DFT results

formula; space group; method; lattice parameter a [Å]; cell parameter along the b axis [Å]; c-axis lattice parameter [Å]
BaV₂O₆·H₂O; P2₁2₁2₁; PBE; 7.456; 9.079; 10.279